DFT results

formula & space group & method & remark & total energy with respect to the C2/m-ordered phase [meV/atom] \\
\hline
MgZnO2 & P4/mmm, tetragonal & r2SCANh & doubtful: it includes the strain energy of another functional's geometry & -0.174 \\